## Pb2ZnS2Se [No. 156]
PET-OMAD-S (machine-learned potential) results
lowest optical phonon at the zone centre (negative if imaginary): 40.06 cm⁻¹